DFT results

Formula & System & Method & Remark & Result \\
\hline
gas-phase NH$_3$ activation by MoBr$_4$ through oxidative addition to yield MoH(NH$_2$)Br$_4$ & - & r²SCAN-D4//ωB97X-D3(BJ) & the same calculation in ωB97M-V missed its lab check on activation energies & enthalpy of activation at 298 K (singlet pathway, from separated reactants) 141.1 kJ/mol \\
gas-phase reaction TiCp2Me2 + SiH4 → TiCp2HMe + SiH3Me & - & r²SCAN-D4//PBE0-D3(BJ) & not checked against measurements & apparent enthalpy barrier of the single step at 298 K, relative to infinitely separated reactants 111.5 kJ/mol \\
gas-phase reaction Zr(N(CH3)2)4 + Si(NH2)4 → Zr(NHSi(NH2)3)(N(CH3)2)3 + HN(CH3)2 & second reactant: a molecular model of an amino group; surface modeled: silicon nitride & ωB97M-V//ωB97X-D3(BJ) & not checked against measurements; another of the model's groups binds in the highest saddle, which may lie too low & enthalpy of activation at 298 K (singlet pathway, from separated reactants) -27.8 kJ/mol \\
gas-phase reaction ZrCp2(OtBu)2 → ZrCp2(OH)(OtBu) + Me2C=CH2 & - & PBE0-D3(BJ) & not checked against measurements & enthalpy of activation at 298 K (one step) 245.4 kJ/mol; S$_{TS}$ − S$_{reactants}$ at 298 K and 1 bar, single step -5 J/(mol K) \\
gas-phase reaction Hf(MeCp)2(CH3)2 + Si(NH2)4 → Hf(NHSi(NH2)3)(MeCp)2(CH3) + CH4 & second reactant: a molecular model of an amino group; surface modeled: silicon nitride & r²SCAN-D4//ωB97X-D3(BJ) & not checked against measurements & enthalpy of activation at 298 K (singlet pathway, from separated reactants) 53.6 kJ/mol \\
the gas-phase reaction Ru(C2H5)Cp(CO) + Si(OH)(CH3)(OSiH3)2 → RuH(OSi(CH3)(OSiH3)2)(C2H5)Cp(CO) & second reactant: a molecular model of a silanol beside a methyl; surface modeled: a low-k organosilicate & ωB97M-V//ωB97X-D3(BJ) & not checked against measurements & enthalpy of activation at 298 K (singlet pathway, from separated reactants) 76.7 kJ/mol \\
gas-phase reaction BMe2(iBu) → BHMe2 + Me2C=CH2 & - & PBE0-D3(BJ)//ωB97M-V & the same calculation in ωB97M-V missed its lab check; the saddle lies below the separated products & enthalpy of activation at 298 K (one step) 111.9 kJ/mol \\
gas-phase reaction Zr(MeCp)2Me(OMe) + NH3 → Zr(MeCp)2Me(NH2) + MeOH & - & CCSD(T)//ωB97M-V & not checked against measurements; the saddle lies below the separated products; the barrier from the reactants' complex may be much higher & apparent enthalpy barrier of the single step at 298 K, relative to infinitely separated reactants 60.5 kJ/mol \\
gas-phase reaction MoH2Cp2 + SiCl(OSiH3)3 → MoH2CpCl + Si(OSiH3)3(cyclo[CHCHCHCHCH]) & second reactant: a molecular model of a chloride; surface modeled: silica & ωB97M-V//ωB97X-D3(BJ) & not checked against measurements; the saddle lies below the separated products & enthalpy of activation at 298 K (singlet pathway, from separated reactants) 185.2 kJ/mol \\
gas-phase reaction between OsO$_4$ and H$_2$O yielding the addition product OsO$_3$(OH)$_2$ & - & ωB97M-V//ωB97X-D3(BJ) & not checked against measurements & enthalpy of activation at 298 K (singlet pathway, from separated reactants) 112.0 kJ/mol \\
gas-phase reaction HCOOH → H2O + CO & - & r²SCAN+rVV10//PBE0-D3(BJ) & the same calculation in ωB97M-V missed its lab check on main-group barriers & activation enthalpy at 298 K (one step) 270.4 kJ/mol \\
gas-phase reaction SiMe3(NC4H8) + NH3 → SiMe2(NH2)(NC4H8) + CH4 & NC4H8: pyrrolidino & PBE0-D3(BJ) & not checked against measurements; the barrier from the reactants' complex may be much higher & apparent enthalpy barrier of the single step at 298 K, relative to infinitely separated reactants 196.3 kJ/mol; S(TS) − ΣS(separated reactants) at 298 K and 1 bar, one step -160 J/(mol K) \\
the gas-phase silylation Ru(EtCp)(dmpd) + SiH4 → Ru(SiH3)(dmpd) + EtCpH & EtCpH: 1-ethylcyclopentadiene, dmpd: 2,4-dimethylpentadienyl & ωB97M-V//ωB97X-D3(BJ) & not checked against measurements; the saddle lies below the separated products; part of the path wasn't followed, so the barrier may be higher & enthalpy of activation at 298 K (singlet pathway, from separated reactants) 136.4 kJ/mol \\
gas-phase reaction Cu(hfac)2 → Cu(hfac)(CF3) + CF3C(O)CHCO & hfac: hexafluoroacetylacetonate & ωB97M-V//PBE0-D3(BJ) & this method missed its lab check on main-group barriers; a bond opens before this saddle, over an unknown barrier & activation enthalpy at 298 K (one step) 250.9 kJ/mol \\
gas-phase reaction SiH3(tBu) → SiH2 + isobutane & - & CCSD(T)//PBE0-D3(BJ) & the same calculation in ωB97M-V missed its lab check & enthalpy of activation at 298 K (one step) 279.9 kJ/mol \\
gas-phase reaction Si(CH3)3(NHSi(CH3)3) + HOSiH2OSiH2OH → Si(CH3)3(OSiH2OSiH2OH) + Si(CH3)3(NH2) & path: proton relay through the neighboring OH; second reactant: a molecular model of a pair of neighbouring silanols; surface modeled: silica & ωB97M-V//ωB97X-D3(BJ) & not checked against measurements; the direct proton transfer may be lower; part of the path wasn't followed, so the barrier may be higher & enthalpy of activation at 298 K (singlet pathway, from separated reactants) 58.2 kJ/mol \\